Simulation summary

| Formula | Space group | Theory | Volume [Å³/atom] |
|---|---|---|---|
| Ni2CuIn | P4/mmm | PBEsol | 13 |